Computed values

Q: What does HSE06 give for Pb3SSnTe3 in No. 160 (+1% [0001] uniaxial strain)?
A: The mean transverse strain is -0.247 %.

Task: estimate the r²SCAN-L result for MoV2S6 in R-3 (on the lattice of MoSn2S6).
Answer: density of states within about 0.2 eV of the Fermi level 0.670 states/eV per atom, spin polarisation near the Fermi level 99.21 % and largest spin moment on one atom 1.951 μB

Q: What does r2SCAN give for MnRu2Bi in Fm-3m?
A: The density of states within about 0.2 eV of the Fermi level is 0.667 states/eV per atom, the mean Fermi velocity is 3.302 10⁵ m/s, the spin polarisation near the Fermi level is 80.94 % and the largest spin moment on one atom is 3.936 μB.

Task: estimate the TM result for BeCdHgSe3 in Cm.
Answer: calculated smallest direct gap 0.763 eV